CCSD(T)//ωB97X-D3(BJ) run on gaseous Mn(CO)2, name: dicarbonylmanganese (remark: not checked against measurements; spin-contaminated; a ground state's spin is unsure) finished: EA (adiabatic) = 0.62 eV
RPBE ΔSCF on r²SCAN+rVV10 geometries run on bare RuAl(110), Cl atom (bonded to Al and 2 Ru of the surface) of adsorbed atomic Cl, coverage 1.00 per nm² (remark: its lab check passed, but had no case like this) finished: chlorine 2p3/2 electron binding energy below the Fermi level after calibration against a single experimental peak = 198.91 eV
rev-vdW-DF2 run on 5-layer stack of MoS2 in AbA CaC AbA BcB CaC stacking, sites lettered from the bottom, anions in capitals (remark: not checked against measurements) finished: valence band edge referenced to the upper vacuum level = -5.622 eV, conduction band minimum relative to the top vacuum level = -4.706 eV
r²SCAN-D4//ωB97X-D3(BJ) run on gas-phase dissociative electron attachment e⁻ + AlH(SiMe3) → AlH⁻ + SiMe3 (remark: not checked against measurements) finished: thermochemical onset at 0 K = 1.26 eV